First-principles data

| crystal | functional | d_min(P–Ru), adsorbate P to surface Ru [Å] | d_min(P–Al), adsorbate P to surface Al [Å] | r_max(F–P), adsorbate-internal bonds [Å] |
|---|---|---|---|---|
| PF2 adsorbed on the Al/Ru-terminated RuAl(110) surface | rev-vdW-DF2 | 2.25 | 2.81 | 1.62 |